[DFT-r2SCAN] IrMg24N15(40-41) surface (R-3): ionisation energy = 2.97 eV
[DFT-r2SCAN] WV12N3 (P-1): compression modulus = 236 GPa
[DFT-r2SCAN] AuNb3(001) surface (P4/mmm) (remark: on the Nb side of (001), next to Nb): H2O dissociated-state energy with the fragments next to each other (r2SCAN meta-GGA) = -2.39 eV
[DFT-r2SCAN] ScBeZnMgLiSe5 (Pm): modulus of elasticity in shear = 30 GPa, elastic modulus = 76 GPa
[DFT-r2SCAN] Hf11N15 (C2/m): crystallographic density Dx = 10.32 g/cm^3, formation energy ΔEcp relative to the most competing phases = 102 meV per atom, cohesive energy Ec = 7.20 eV atom⁻¹, Fermi-level density of states = 0.31 per eV per atom
[DFT-r2SCAN] TaNbHg (P4/nmm) (remark: the magnetic order is undecided): magnetic moment = 0.15 μ_B/atom
[DFT-HSE06] LiZrNiIn (F-43m): theoretical Eg = 0.83 eV
[r²SCAN+rVV10] Ge3Mo2O12 (P2_1/c): crystallographic density Dx = 5.65 g/cm^3, formation energy ΔEcp relative to the most competing phases = 56 meV per atom, cohesive energy Ec = 5.37 eV atom⁻¹
[DFT-r2SCAN] HfTi2N2 (Immm), (010) surface: work function Φ = 3.06 eV
[DFT-r2SCAN] AlZn2Cu3 (P-3m1): magnetic moment = 0.00 μ_B/atom
[r²SCAN+rVV10] SnHgAg2Te2S2 (C2): crystallographic density Dx = 6.29 g/cm^3, formation energy ΔEcp relative to the most competing phases = 59 meV per atom, cohesive energy Ec = 2.92 eV atom⁻¹
[r²SCANh] In13Hg6MgCu14BS35 (P1): ΔHf = -0.61 eV atom⁻¹